crystal & space group & theory & remark & E_f [eV/atom] \\
\hline
Sr2Cu2SiGe & No. 187 & SevenNet-0 (machine-learned potential) & - & -0.38 \\
Rb2HfBr4I2 & C2/m & r2SCAN & - & -1.85 \\
SnGeBi2Se5 & No. 160 & SCAN+rVV10 & - & -0.27 \\
MgCdZn2Se3S & No. 8 & r2SCAN & - & -1.00 \\
CaPbSSe & No. 160 & LDA & doubtful: it includes the strain energy of another functional's geometry & -1.37 \\
KTlCu4Nb2S8 & No. 6 & r2SCAN & - & -0.89 \\
Ta3CrMo2 & P4/mmm & r2SCAN & - & -0.08 \\
In2Al3As3Bi2 & No. 44 & MS2 & doubtful: it includes the strain energy of another functional's geometry & -0.18 \\
BaAuAl2Ge & No. 107 & LDA & - & -0.62 \\
Hf2ZrRh & No. 123 & rSCAN & - & -0.47 \\
HfTi2SiO8 & No. 44 & HSE06 & - & -3.16 \\
CsAlTe2 & No. 15 & HSE06 & - & -0.99 \\